Computed values

r2SCAN predicts that an O atom (bonded to 3 Ga; 2.63 Å from the defect) at an O vacancy holding one H (charge +1; as H on metal; the missing O was bonded to 3 Ga; nearest metals Ga at 1.8 Å, Ga at 2.1 Å, Ga at 2.9 Å, Ga at 3.1 Å and Ga at 3.7 Å) in amorphous Ga-Zn oxide (Ga:Zn = 5:1) (remark: such values missed their lab check; a learned potential made the glass; includes a lasting rearrangement of the glass) has a ¹⁷O quadrupolar coupling constant C_Q of 5.65 MHz and an asymmetry parameter of the nuclear quadrupole interaction of 0.41. r2SCAN on HSE06 geometries predicts that Bi on Si's site in α-quartz SiO2 [P3221] (charge 0, spin 1/2, about C1 symmetry, nucleus: O with 1 Si at 1.61 Å and 1 Bi at 2.02 Å, 3.38 Å from the atom with the most spin) has an eQV_zz/h at the ¹⁷O nucleus of -5.66 MHz and a net unpaired spin inside the atomic Voronoi polyhedron of 0.101 electrons. LAK on r2SCAN geometries predicts that an O atom (bonded to 3 In; 3.61 Å from the defect) at an O vacancy holding one H (charge +1; as H on metal; the missing O was bonded to 4 In; nearest metals In at 2.0 Å, In at 2.1 Å, In at 2.2 Å, In at 2.9 Å and In at 3.5 Å) in amorphous In2O3 (remark: such values missed their lab check; a learned potential made the glass) has a ¹⁷O quadrupolar coupling constant C_Q of 5.02 MHz. r2SCAN on HSE06 geometries gives C on B's site next to C on B's site in BN [F-43m] (charge +1, spin 1/2, about Cs symmetry, nucleus: B with 4 N at 1.55 to 1.57 Å, 2.35 Å from the atom with the most spin, mean of 2 alike) (remark: in a test radical the isotropic part was over 25% off the all-electron value) an a_iso(¹¹B) of 20.8 MHz and an axial part b of the boron-11 hyperfine tensor (where A∥ = a + 2b) of 1.56 MHz. r2SCAN ΔSCF on r2SCAN+rVV10 geometries gives a C atom (in C8H24N4Ta; bonded to 3 H and N; one of 8 alike) of the adsorbed product of the step N-H* + Ta(NMe2)5 → N-Ta(NMe2)4* + HNMe2 on TiN(111), with a full layer of NH in the places of the next N (coverage 1.08 per nm²) (remark: not checked against measurements; an idealized termination; the product may have lower forms; the hole is probably overscreened in this small cell) a C 1s XPS chemical shift vs. C bonded to 3 H and N in gas-phase Ta[N(CH3)2]5 (adsorbate-free surface work function added) of -1.97 eV and a final-state (screening) part of the C 1s shift (relative to C bonded to 3 H and N in gaseous Ta(NMe2)5, after adding the adsorbate-free surface's work function) of -1.36 eV. rev-vdW-DF2//r2SCAN+rVV10 gives the ligand transfer O* + BF3 → O-BF2* + F*, which hands F to a top Zr atom (originally bonded to 6 O) on clean (-111) facet of m-ZrO2 (A = 1.33 nm² per surface cell) (remark: not checked against measurements) an E_ads of the reactant prior to reaction (more negative = stronger binding) of -2.10 eV. r2SCAN gives an O atom (bonded to 2 In and 2 Ga; 2.38 Å from the defect) at interstitial H (charge -1; as a hydroxyl; nearest metals In at 2.6 Å, In at 2.6 Å, Ga at 2.7 Å, In at 2.7 Å and Ga at 3.0 Å) in amorphous oxide with a metal composition of In:Ga:Zn = 3:2:1 (remark: such values missed their lab check; a learned potential made the glass; it may ionize in a larger cell; metals trap two of the electrons, and in HSE06 such forms are almost never as stable as charge +1) a ¹⁷O quadrupolar coupling constant C_Q of 2.71 MHz and an asymmetry parameter of the nuclear quadrupole interaction of 0.26. r2SCAN with semicore states predicts that an O atom (bonded to 2 In and 2 Zn at 1.89 to 2.30 Å) in In-Zn-O in the amorphous phase (In:Zn at. ratio 1:2) (pristine, quenched model 7) (remark: such values missed their lab check; a learned potential made the glass) has a ¹⁷O quadrupolar coupling constant C_Q of -2.09 MHz. HSE06 ΔSCF on r2SCAN+rVV10 geometries gives a surface O atom (bonded to H and Hf, and to Al of the adsorbate; level with the adsorbate-free surface's top heavy atom) beside the adsorbed product of the step O-H* + AlCl3 → O-AlCl2* + HCl on amorphous HfO2 surface at a coverage of 6.7 OH per nm² (adsorption density 0.84 nm⁻²) (remark: its lab check passed, but had no case like this; one small patch, and a learned potential made the glass; the product may have lower forms) an O 1s core-level binding energy (CLBE, from the surface's pre-adsorption vacuum level, aligned to one measured peak) of 537.37 eV and a ΔE_B(O 1s) relative to the substrate line of 3.02 eV. optB88-vdW//rev-vdW-DF2 gives Al(CH2CHCH2)I* → AlI* + CH2CHCH2* on Al-terminated NiAl(100) (remark: the same calculation in rev-vdW-DF2 missed its lab check; the saddle has no imaginary mode on a rigid slab; the barrier may be too low, as DFT didn't follow the whole path) an E_TS − E_IS, with the adsorbed reactant as initial state of 0.25 eV. r2SCAN ΔSCF predicts that the carbon–scandium complex (C_i–Sc_Si) in 4H-SiC (4H polytype, charge +1, on the Si site with 4 C at 1.88 to 1.89 Å and the C site with 4 Si at 1.89 Å, atom: Sc with 6 C at 2.07 to 2.70 Å and 3 Si at 2.69 Å, part of the defect) (remark: such values missed their lab check, which had only other elements) has a ΔE_B(Sc 2p) relative to Sc_Si (q = -1) of 0.69 eV, an initial-state contribution to the Sc 2p core-level shift relative to substitutional Sc on the Si site in charge state -1 of 0.75 eV and a core-hole screening contribution to the Sc 2p binding-energy shift with respect to substitutional Sc_Si with charge -1 of -0.06 eV. HSE06 predicts that Pr-doped m-Hf0.5Zr0.5O2 (P21/c), 12.5 cat% Pr, with 3.12% compensating O vacancies (relaxed lattice parameters and positions (zero stress), one Hf14Zr14Pr4O62 SQS, no configurational averaging) (remark: not checked against measurements; 4f levels left out) has a calculated band-gap energy (counting any defect levels) of 5.25 eV. harmonic transition-state theory on rev-vdW-DF2 gives SiF2CH3(ads) → SiFCH3(ads) + F(ads) on HfSi(210) (Si termination, b < c < a setting) (remark: this method missed its lab check on barriers) a log10 k_fwd (s⁻¹) at 200 °C of 10.8, a log10 k_fwd (s⁻¹) at 300 °C of 11.2, a log10 k_fwd (s⁻¹) at 400 °C of 11.4 and a common logarithm of the rate constant of the back reaction in s⁻¹ per site, at 300 °C and unit coverages of 9.3. RPBE on rescaled r2SCAN geometries gives the Al_Si–C_Ni pair with C off-center in NiSi [Pnma] (MnP-type, 96-site supercell, r = 4.11 Å (lattice-site spacing 4.09 Å), sharing 1 host neighbour(s), C environment 4 Si, 1 Ni) (remark: not checked against measurements; may include binding to the vacancy beside C; the interaction reaches far, so further shells and periodic images may matter) an E_bind (> 0 attractive, < 0 repulsive) of 0.077 eV. r2SCAN predicts that an iron interstitial (Fe_i) in GaN (M_tot = 4 μ_B at q = +2, M_tot = 3 μ_B at q = +1) (remark: such values missed their lab check) has an E_rel (q = +2, from the q = +1 geometry) of 0.65 eV, a Huang–Rhys factor in charge state +2, starting from the geometry of charge state +1 of 25, a ħΩ (charge +2, +2/+1 configuration coordinate) of 21 meV, an E_rel (q = +1, from the q = +2 geometry) of 0.75 eV, a Huang–Rhys factor in charge state +1, starting from the geometry of charge state +2 of 26 and a ħΩ (charge +1, +2/+1 configuration coordinate) of 24 meV. PBEsol predicts that the Cu-for-Mo substitution at the coincidence interface of N-terminated wurtzite AlN(000-1) on tetragonal MoSi2(110) (area per solute 0.71 nm², supercell with 4:9 surface cells, rotation angle 0.1°, in-plane strains in AlN of -2.8% and -3.1%) (remark: the same calculation in r2SCAN missed its lab check; an idealized interface, with no sites tried inside the AlN; may depend strongly on the coverage; the conductor would break within itself first; the fracture surfaces are metastable) has a Rice-Wang change in work of separation per solute atom, solute on the MoSi2 fracture surface (negative if embrittling) of -1.98 eV.